DFT results

Q: What does DD-PBE0 on HSE06 geometries give for the (C_O + Ta_Hf) complex in monoclinic hafnium oxide (charge 0, spin 1/2, on the O site with 4 Hf at a mean 2.20 Å, about C1 symmetry, nucleus: Hf with 6 O at 2.03 to 2.29 Å and 1 C at 2.25 Å, 2.25 Å from the atom with the most spin) (remark: hardly checked against measurements for such a metal; this charge is never the stable one; the isotropic part lacks core polarization)?
A: The isotropic component of the ¹⁷⁷Hf hyperfine tensor is 33.1 MHz and the ¹⁷⁷Hf dipolar HFC A_dip (A∥ = A_iso + 2A_dip) is 4.91 MHz.

Task: estimate the DD-PBE0 on HSE06 geometries result for Sc on Hf's site next to Sc on Hf's site in HfZrO4 [Pc] (polar orthorhombic phase, Hf and Zr in alternate (001) planes, charge -1, spin 1/2, about C1 symmetry, nucleus: Hf with 7 O at 2.03 to 2.28 Å, 4.67 Å from the atom with the most spin) (remark: this charge is never the stable one; the isotropic part lacks core polarization).
Answer: isotropic component of the ¹⁷⁷Hf hyperfine tensor 4.82 MHz and ¹⁷⁷Hf dipolar HFC A_dip (A∥ = A_iso + 2A_dip) 1.16 MHz

Q: What does r2SCAN on HSE06 geometries give for the (Hf_Zr + Ti_Zr) complex in m-zirconia (charge -1, spin 1/2, about C1 symmetry, nucleus: Hf with 7 O at 2.07 to 2.26 Å, part of the defect, 3.43 Å from the atom with the most spin) (remark: hardly checked against measurements for such a metal; the isotropic part lacks core polarization)?
A: The isotropic component of the ¹⁷⁷Hf hyperfine tensor is -0.40 MHz and the ¹⁷⁷Hf dipolar HFC A_dip (A∥ = A_iso + 2A_dip) is 0.04 MHz.